* CsC2N3 (P1): r²SCAN+rVV10 D$_{calc}$ 3.18 g/cm³, E$_{coh}$ per atom 5.35 eV/atom
* Zr3Ti2PtSn3 (P63/mcm): DFT (r2SCAN) D$_{calc}$ 8.26 g/cm³, E$_{coh}$ per atom 5.29 eV/atom, density of states at the Fermi level 0.648 per eV per atom
* LuTiVB$_6$ (P$\bar{6}$m2): DFT (r2SCAN) D$_{calc}$ 6.91 g/cm³, E$_{coh}$ per atom 6.49 eV/atom, density of states at the Fermi level 0.14 per eV per atom
* sodium metaborate (NaBO$_2$) (R$\bar{3}$c): r²SCAN+rVV10 D$_{calc}$ 2.60 g/cm³, energy above the lowest-energy combination of other phases -26 meV atom⁻¹, E$_{coh}$ per atom 5.75 eV/atom [experiment: density = 2464 kg/m³, or 2.464 g/cm³ (298 K)]
* Zr$_9$Ni$_{11}$ (I4/m): DFT (PBE) D$_{calc}$ 7.54 g/cm³, energy above the lowest-energy combination of other phases 76 meV atom⁻¹, E$_{coh}$ per atom 5.81 eV/atom, density of states at the Fermi level 0.69 per eV per atom
* AgCoF4 (Cmmm): r²SCAN+U D$_{calc}$ 4.86 g/cm³, energy above the lowest-energy combination of other phases 27 meV atom⁻¹
* ScNiRhSi3 (I4/mmm): DFT (r2SCAN) D$_{calc}$ 5.42 g/cm³, energy above the lowest-energy combination of other phases 11 meV atom⁻¹, E$_{coh}$ per atom 5.48 eV/atom, density of states at the Fermi level 0.34 per eV per atom
* ZrRh$_6$Si$_3$P (P$\bar{6}$m2): DFT (r2SCAN) D$_{calc}$ 8.88 g/cm³, energy above the lowest-energy combination of other phases 36 meV atom⁻¹, E$_{coh}$ per atom 6.02 eV/atom, density of states at the Fermi level 0.40 per eV per atom
* RbGaMoI$_7$ (Cmc2$_1$): r²SCAN+rVV10 D$_{calc}$ 4.81 g/cm³, energy above the lowest-energy combination of other phases 17 meV atom⁻¹, E$_{coh}$ per atom 2.73 eV/atom
* RbNi$_3$Pt$_2$Al$_4$ (R$\bar{3}$m): DFT (r2SCAN) D$_{calc}$ 7.38 g/cm³, energy above the lowest-energy combination of other phases 144 meV atom⁻¹, E$_{coh}$ per atom 4.63 eV/atom, density of states at the Fermi level 0.43 per eV per atom
* UPt$_2$GaSi (P4/nmm): DFT (r2SCAN) D$_{calc}$ 13.40 g/cm³, E$_{coh}$ per atom 5.77 eV/atom, density of states at the Fermi level 0.852 per eV per atom
* guyanaite (chromium oxyhydroxide) (Pmn2$_1$): r²SCAN+rVV10 D$_{calc}$ 4.57 g/cm³, energy above the lowest-energy combination of other phases -14 meV atom⁻¹, E$_{coh}$ per atom 4.93 eV/atom [experiment: CrO(OH) (bracewellite, Pnma): density = 4.286 g/cm³ (X-ray density)]